First-principles data

We ran rev-vdW-DF2 on the band of the bend of SH bonded to Hf and Zn (the 4th highest in wavenumber of 4 such; one mode per cell) at the reacting site after the step S-H* + HfCl4 → S-HfCl3* + HCl on ZB ZnS(110) at a coverage of 1 H2S per top-layer Zn (2/3 as H2S*, 1/3 as SH* + H*) (1.2 nm² cell) (remark: not checked against measurements; the product may have lower forms; less sure, as it couples to atoms that were held) and found that its IR intensity per cell with the field normal to the surface is 0.4 km/mol. We ran PBEsol on the band of the symmetric N-H stretch of hydrogen-bonded NH2 bonded to Al (one mode per cell) at the reacting site before the step N-H* + N-Hf(NH2)3* → (N)2Hf(NH2)2* + NH3 (earlier: HfCl4 binds at N-H and loses Cl as HCl, then NH3 replaces the grafted group's Cl with NH2, releasing HCl (three times)) on NH2/H-terminated AlN(10-10) (one NH2 on each surface Al, one H on each surface N) (0.9 nm² cell) (remark: not checked against measurements; another conformer than in r2SCAN+rVV10) and found that its IR intensity per cell with the field normal to the surface is 0.2 km/mol. When the band of the rock of GeH3 bonded to Si (mixed with the motion of the slab's own bonds; 2 modes per cell) at the reacting site after the step GeH4(g) → GeH3* + H* (at two neighbouring top atoms (bare Si and bare Si)) on otherwise H-covered Si(111) (1.2 nm² cell) is calculated with r2SCAN+rVV10 (remark: not checked against measurements; the product may have lower forms; less sure, as it couples to atoms that were held), the IR intensity per cell with the field normal to the surface is 0.0 km/mol. When the band of the Al-O stretch of OH bonded to Al (one mode per cell) at the reacting site before the step O-H* + SiMe3(NMe2) → O-SiMe3* + HNMe2 on a-Al2O3 with 7.2 surface OH sites per nm² (1.1 nm² cell) is calculated with PBEsol (remark: not checked against measurements; one small patch, and a learned potential made the glass; rough, from few k-points), the per-cell infrared absorption intensity summed over x and y in the surface plane is 49 km/mol. We ran PBEsol on the band of the rock of CH3 bonded to C (the 2nd highest in wavenumber of 3 such; one mode per cell) at the reacting site after the step O-AlMe(OiPr)* + H2O → O-Al(OH)(OiPr)* + CH4 (earlier: AlMe2(OiPr) monomer binds at O-H and loses Me as CH4) on amorphous InGaZnO4 with 6.9 OH per nm² (1.2 nm² cell) (remark: not checked against measurements; one small patch, and a learned potential made the glass; the product may have lower forms) and found that its IR intensity per cell with the field normal to the surface is 27 km/mol. When the band of the Si-O stretch of OH bonded to Si (mixed with the bend of OH bonded to Si; motion of the slab's own bonds; 8 modes per cell) at the reacting site before the step O-H* + SiMe3Cl → O-SiMe2Cl* + CH4 on α-cristobalite SiO2(101) with 4.9 single silanols per nm² (1.6 nm² cell) is calculated with PBEsol (remark: not checked against measurements), the IR intensity per cell with the field normal to the surface is 510 km/mol. When the band of the bend of SiH bonded to Ge and two Si (2 modes per cell) at the reacting site after the step Si2H6(g) → Si2H5* + H* (at the two atoms of one dimer (bare Si and bare Si)) on clean Si0.75Ge0.25(001)-(2×1) surface (2.4 nm² cell) is calculated with r2SCAN+rVV10 (remark: not checked against measurements; the product may have lower forms), the IR intensity per cell with the field normal to the surface is 0.2 km/mol. When the band of the symmetric C-H stretch of CH2 bonded to two C (one mode per cell) at the reacting site after the step N-H* + Ru(EtCp)(dmpd) → N-Ru(EtCp)* + Hdmpd (dmpd = 2,4-dimethylpentadienyl) on β-Si3N4(0001) with 6.0 NH2/nm² and 6.0 NH/nm² (1.5 nm² cell) is calculated with rev-vdW-DF2 (remark: not checked against measurements; the product may have lower forms), the IR intensity per cell with the field normal to the surface is 19 km/mol. When the band of the Hf-O stretch of O bonded to Hf and Mo (mixed with the Hf-O stretch of OH bonded to three Hf; the lower in wavenumber of 2 such; one mode per cell) at the reacting site after the step O-H* + O-MoO2Cl* → (O)2MoO2* + HCl (earlier: MoO2Cl2 binds at O-H and loses Cl as HCl) on hydroxylated (-111) face of monoclinic-phase HfO2 with singly coordinated OH at 2.3 nm⁻² and bridging OH at 2.3 nm⁻² (1.3 nm² cell) is calculated with r2SCAN+rVV10 (remark: not checked against measurements; other bonds also changed, which the equation doesn't show; the product may have lower forms; less sure, as it couples to atoms that were held), the IR intensity per cell with the field normal to the surface is 0.8 km/mol. We ran PBEsol on the band of the C-H stretch of CH bonded to two C and W (mixed with the C-H stretch of CH bonded to two C and two W; 2 modes per cell) at the reacting site after the step RuCp2 → Ru(C5H5)* + C5H5* on pristine W(110) slab (1.1 nm² cell) (remark: not checked against measurements; the product may have lower forms) and found that its IR intensity per cell with the field normal to the surface is 0.7 km/mol. We ran rev-vdW-DF2 on the band of the Mo-O stretch of O bonded to Mo and Si (mixed with the Si-O stretch of O bonded to Mo and Si; one mode per cell) at the reacting site after the step O-H* + MoO2Cl2 → O-MoO2Cl* + HCl on Si0.5Ge0.5(100) bearing OH at the Si end and H at the Ge end of each dimer, zigzagging along the dimer row (1.2 nm² cell) (remark: not checked against measurements; one random arrangement of the alloy; the product may have lower forms) and found that its IR intensity per cell with the field normal to the surface is 110 km/mol. We ran r2SCAN+rVV10 on the band of the bend of CH bonded to two C and Ru (the 5th highest in wavenumber of 7 such; one mode per cell) at the reacting site after the step C5H5* → C5H4* + H* (earlier: Cp is adsorbed alone) on bare Ru(0001) (1.0 nm² cell) (remark: not checked against measurements; the product may have lower forms) and found that its IR intensity per cell with the field normal to the surface is 0.0 km/mol. When the band of the Hf-Cl stretch of Cl bonded to Hf (the lower in wavenumber of 2 such; one mode per cell) at the reacting site after the step S-H* + HfCl4 → S-HfCl3* + HCl on fully passivated Ge(100)-2×1 with one SH on each dimer atom along one side of the row and one H on each along the other (1.3 nm² cell) is calculated with PBEsol (remark: not checked against measurements; the product may have lower forms; rough, from few k-points), the per-cell infrared absorption intensity summed over x and y in the surface plane is 170 km/mol. When the band of the rock of CH3 bonded to three Mo (the lower in wavenumber of 2 such; one mode per cell) at the reacting site after the step OMe* → O* + CH3* (earlier: OMe is adsorbed alone) on bare Mo(110) (1.1 nm² cell) is calculated with rev-vdW-DF2 (remark: not checked against measurements; the product may have lower forms), the IR intensity per cell with the field normal to the surface is 0.1 km/mol.